We ran HSE06 on a N–Zn defect pair (N_O–Zn_Ga) in IGZO (InGaZnO4) [P2/m] (with its cations ordered, on the O site with 2 Ga + 2 Zn neighbours at a mean 1.99 Å, net spin 2 μB at charge +2 and 1 μB at charge +1, in a metastable form at charge +1) (remark: one charge is never the lowest (negative U)) and found that its mass-weighted structural difference ΔQ = (Σ m_i ΔR_i²)^½ between charge states +2 and +1 is 3.33 amu^½ Å and its largest single-atom relaxation between charge states +2 and +1 is 0.21 angstrom.

We ran r2SCAN on a C dopant on an O site (C_O) in sapphire (aluminum oxide) (net spin 1 μB at charge +3 and 0 μB at charge +2) (remark: it has rearranged away from the named sites) and found that its mass-weighted structural difference ΔQ = (Σ m_i ΔR_i²)^½ between charge states +3 and +2 is 1.56 amu^½ Å and its largest single-atom relaxation between charge states +3 and +2 is 0.21 angstrom.